DFT results

Calculations on CrPt2Ni [P4/mmm] with PBEsol+DMFT yield a long-time d-shell moment in the paramagnet (maximum over sites) of 3.319 μB and a largest equal-time local magnetic moment of any d shell of 3.611 μB.

Calculations on a neutral vacancy on the S sublattice (VS) (site 1 of 2) in Sb6S2Se4Te3 [P1] (30 atoms/cell) with r2SCAN0 yield a calculated largest energy gap near the Fermi level of 1.071 eV and a calculated energy of the lowest unoccupied state relative to the highest occupied state of 1.071 eV.

With r²SCAN, we obtain for a film with its surfaces parallel to the (100) planes of Zr3Ta2C5 (approximately 14 Å thick, {211} in cubic notation, with aluminum replacing the outermost tantalum) an average DOS within approximately ±0.2 eV of the Fermi level of 0.343 states/eV per atom.

Calculations on a neutral In-on-Sr antisite (18-fold site) in Sr5InAl8 [R-3m] (28-atom cell) with PBEsol yield an average DOS within approximately ±0.4 eV of the Fermi level of 0.463 states/eV per atom.

Calculations on Nb5MoN6 [P-31m] with LDA yield an average DOS within approximately ±0.4 eV of the Fermi level of 0.342 states/eV per atom.

Calculations on the RbLi2F3 (100) surface [I4/mmm] (9.6 Å slab) with WC yield an electron affinity (EA) of 1.0 eV.

With MS-B86bl, we obtain for a neutral Re-on-Nb antisite (ReNb) (site 2 of 2) in Nb2MoReSe8 [Pmm2] (24 atoms/cell) an average DOS within approximately ±0.4 eV of the Fermi level of 0.347 states/eV per atom.

Calculations on the (100) surface of Ta2NbGa2 [P4/mbm] (6.8 Å film) with HSE06 yield a calculated band-gap energy of 0.0 eV.

Calculations on La5Ag4Al [P4/mmm] with LDA yield an average DOS within approximately ±0.2 eV of the Fermi level of 1.009 states/eV per atom.

Calculations on the (110) surface of Ba5Sr4Mg [P4/mmm] (12.3 Å film) with r²SCAN yield an average nearest-neighbor distance of 4.136 Å, a separation of the film's two opposite outermost atomic planes of 9.772 Å and a shortest interatomic distance of 3.618 Å.

With r2SCAN+rVV10, we obtain for a vanadium dopant on a Nb site in NbRh [P4/mmm] (substituted fraction x = 1/16) an average DOS within approximately ±0.4 eV of the Fermi level of 0.807 states/eV per atom.

With r²SCAN, we obtain for a neutral Y vacancy in MgY4Te5 [I4/m] (30-atom cell) an average DOS within approximately ±0.4 eV of the Fermi level of 0.458 states/eV per atom.